Simulation summary

- C24H36N10Ni [P-1]: r2SCAN meta-GGA r2SCAN E_g w/o SOC 2.06 eV
- Sr2MgCrN4 [Pmmn]: r2SCAN meta-GGA r2SCAN E_g w/o SOC 1.19 eV
- RbAg2AuS2 [C2/m]: r2SCAN meta-GGA r2SCAN E_g w/o SOC 1.84 eV
- C15H9I2N [P-1]: r2SCAN meta-GGA r2SCAN E_g w/o SOC 2.84 eV
- BiHgF5 [C2/c]: r2SCAN meta-GGA r2SCAN E_g w/o SOC 3.48 eV
- In2SnBr2Cl2 [C2/m]: r2SCAN meta-GGA r2SCAN E_g w/o SOC 1.73 eV
- Rb3Na2NpO6 [C2/m]: r2SCAN meta-GGA r2SCAN E_g w/o SOC 1.56 eV
- CdGa2Br2Cl2 [C2/m]: r2SCAN meta-GGA r2SCAN E_g w/o SOC 2.82 eV
- ordered SrHf0.75Zr0.25O3 [P-1]: r2SCAN meta-GGA r2SCAN E_g w/o SOC 4.61 eV
- KAgSe2 [C2/c]: r2SCAN meta-GGA r2SCAN E_g w/o SOC 1.01 eV
- C13H12BF2N3 [P-1]: r2SCAN meta-GGA r2SCAN E_g w/o SOC 1.93 eV
- MgIn2Br3Cl [Immm]: r2SCAN meta-GGA r2SCAN E_g w/o SOC 2.87 eV
- ZnAt2 [P42/nmc]: r2SCAN meta-GGA r2SCAN E_g w/o SOC 1.74 eV
- Ca4CrN4 [Pnma]: r2SCAN meta-GGA r2SCAN E_g w/o SOC 1.43 eV
- BiCuSnSe3 [P21/m]: r2SCAN meta-GGA r2SCAN E_g w/o SOC 0.75 eV
- CaIn2Te4 [I-4]: r2SCAN meta-GGA r2SCAN E_g w/o SOC 1.85 eV